First-principles data

HSE06 predicts that S at the O position (site 2 of 6) in LaNbO6Ti (space group C2, monoclinic) (site fraction 1/24) (remark: doubtful: the cells may differ in a second way, such as a distortion that only some of them made, so their differences needn't come from the stated change) has a ⟨d⟩ from the doped site to its 2 NNs of 2.368 Å and a ΔV/V (per-atom volumes) of 3.114 %.
HSE06 gives a neutral Mg-on-Ca antisite defect in Au2CaMg (space group P4/mmm, tetragonal) (32 atoms/cell) a density of states N(E) averaged over approximately EF ± 0.4 eV of 0.330 states/eV per atom.
HSE06 predicts that Zn at the B position in Al2As3B (space group I-4m2, tetragonal) (site fraction 1/5) has a calculated widest band gap in the vicinity of the Fermi level of 1.742 eV and a calculated gap between the highest occupied and lowest unoccupied levels of 0.000 eV.
mBEEF predicts that the (110) face of AlMgPdPt (space group F-43m, cubic) (film 4.4 angstroms in thickness) has a work function of 4.35 eV.
PET-MAD-S 1.6 (machine-learned potential) predicts that S6Sc5Y (space group C2/m, monoclinic) has a bulk elastic modulus of 100 GPa.
r²SCAN+SOC predicts that a neutral C vacancy in Hf2ZnC (space group R-3m) (28-atom cell, from the pure elements) (remark: doubtful: it includes the strain energy of another functional's geometry) has an energy of formation of 3.26 eV.
mTASK gives AuRh3Y4 (space group P4/mmm, tetragonal) a density of states N(E) averaged over approximately EF ± 0.4 eV of 0.488 states/eV per atom.
r2SCAN predicts that MgNbPd6 (space group P4/mmm, tetragonal) has a density of states N(E) averaged over approximately EF ± 0.4 eV of 0.488 states/eV per atom.
rev-vdW-DF2 predicts that the (110) surface of LaSc5Al4 (space group P4/mmm) (9.5 Å film) has a work function of 3.57 eV.
r2SCAN gives Fe3InPt4 (space group Pmmm, orthorhombic) a magnetization M of 1.32 Bohr magnetons per atom.
r2SCAN gives Ga2Rh2Y (space group Cmme, orthorhombic) a density of states N(E) averaged over approximately EF ± 0.4 eV of 0.477 states/eV per atom.
r2SCAN predicts that Pd2Pt9Sb (space group P4/mmm, tetragonal) has an a-axis lattice constant of 3.999 Å and a lattice parameter c of 11.71 Å.
BEEF-vdW predicts that Co2Ga3Sn (space group Fmm2, orthorhombic) has a density of states N(E) averaged over approximately EF ± 0.4 eV of 0.682 states/eV per atom.
PBEsol predicts that HfIn4Mg3 (space group C2/m, monoclinic) has an a-axis lattice constant of 6.305 Å, a cell length b of 6.294 Å and a lattice parameter c of 9.250 Å.
HISS+SOC gives the (100) face of AgMgRbTe2 (space group I-4m2, tetragonal) (film 6.7 angstroms in thickness) a calculated band gap of 1.36 eV.
PBEsol predicts that Fe6GaSi (space group P4/mmm, tetragonal) has a density of states N(E) averaged over approximately EF ± 0.4 eV of 0.957 states/eV per atom, a DOS spin polarization near EF of -3.03 %, a Hill-averaged shear modulus GH of 93.11 GPa, an isotropic Young's modulus in the Voigt–Reuss–Hill (VRH) scheme of 244.0 GPa, an elastic stiffness coefficient c11 of 387.7 GPa and an elastic stiffness coefficient c12 of 68.49 GPa.
r2SCAN predicts that Ca3InN3 (space group Cmcm, orthorhombic) has an average volume per atom of 17.1 Å3/atom.
PET-MAD-S 1.6 (machine-learned potential) gives Sb at the Ge position (site 2 of 9) in Ge9Si5 (space group Cm, monoclinic) (site fraction 1/27) a ΔE_sub of 0.81 eV.
HISS predicts that Pd3In (space group Pm-3m) has a density of states N(E) averaged over approximately EF ± 0.4 eV of 0.410 states/eV per atom.
r²SCAN+SOC gives the (110) face of Au3CaY2 (space group P4/mmm, tetragonal) (film 10.1 angstroms in thickness) a work function of 3.17 eV.
PET-OMAD-S (machine-learned potential) gives Zr3Hf2TiGe2P (space group Amm2) a formation energy from the elements of -0.94 eV atom⁻¹.
HISS predicts that a thin film exposing the (001) face of GeO2 (thickness ≈ 10 Å, S substituted for the outermost O) has a calculated band gap of 1.45 eV.
r²SCAN+rVV10+SOC predicts that Bi2Te3-type In2Te3 (space group R-3m, rhombohedral) has a density of states N(E) averaged over approximately EF ± 0.4 eV of 0.285 states/eV per atom.
HISS gives the (001) surface of Nb6Mo5Mn (space group Immm) (13.4 Å film) (remark: doubtful: it includes the strain energy of another functional's geometry) a γ_surf of 3.04 J m⁻².
rVV10 gives a neutral interstitial H atom in GeS (space group Amm2, orthorhombic) (germanium-rich, 24 atoms/cell) an energy of formation of 0.54 eV.
MS0 gives a neutral Ir-on-B antisite defect in B2Ir3 (space group Fdd2, orthorhombic) (iridium-rich, 30 atoms/cell) (remark: doubtful: it includes the strain energy of another functional's geometry) an energy of formation of 3.96 eV.
PBEsol predicts that Si at the Zn position (12-fold site) in NZn3Zr3 (space group Fd-3m, cubic) (site fraction 1/12) has a density of states N(E) averaged over approximately EF ± 0.4 eV of 0.620 states/eV per atom.
r²SCAN+rVV10 gives Zn at the Sn position in Sb2SnTe4 (space group R-3m, rhombohedral) (site fraction 1/4) an a-axis lattice constant of 4.315 Å, a lattice parameter c of 41.52 Å, a ⟨d⟩ from the doped site to its 6 NNs of 2.939 Å and a ΔV/V (per-atom volumes) of -2.177 %.
r2SCAN predicts that a neutral Si-site vacancy (next to 2 Ge, 1 Si and 1 Sn) in Ge3Si4Sn5 (space group P1, triclinic) (24 atoms/cell) has a mean outward relaxation of the nearest neighbours around the defect of -0.472 Å and a largest atomic shift in the host crystal of 1.981 Å.
HISS predicts that the (110) surface of Au5Zn4Al (space group P4/mmm) (4.5 Å film) has a density of states N(E) averaged over approximately EF ± 0.2 eV of 0.265 states/eV per atom.
r²SCAN+SOC gives Sn at the Bi position (site 2 of 2) in Bi3Se4 (space group R-3m, rhombohedral) (site fraction 1/12) a density of states N(E) averaged over approximately EF ± 0.4 eV of 0.297 states/eV per atom.
HSE06 gives a thin film exposing the (0001) face of Co2Si3 (thickness ≈ 9 Å, Al substituted for the outermost Si) (remark: doubtful) a work function of 3.99 eV.